Calculated properties

crystal & symmetry & system & theory & remark & result \\
\hline
MnNiF4 & Cmmm & +2.25% biaxial strain in the (100) plane & hybrid DFT (HSE06) & doubtful: it includes the strain energy of another functional's geometry & E$_{strain}$ 1.966 meV/atom \\
alpha-GeSe & Pnma & -2.4% biaxial strain in the (100) plane & DFT (LDA) & - & E$_{strain}$ 9.957 meV/atom; ⟨σ$_{∥}$⟩ (tension positive) -3.111 GPa \\
MgCaSi$_{2}$O$_{6}$ diopside & - & under biaxial strain of -1% in the (001) plane & rigid-ion Morse (force field) & - & E$_{strain}$ 1.393 meV/atom; ⟨σ$_{∥}$⟩ (tension positive) -2.049 GPa \\
Mo2SSe3 & - & sheet, +4% uniaxial strain along a shortest lattice vector, other dimensions held & GFN1-xTB (tight binding) & - & E$_{strain}$ 11.61 meV/atom; uniaxial membrane stress (negative in compression) 2.755 N/m \\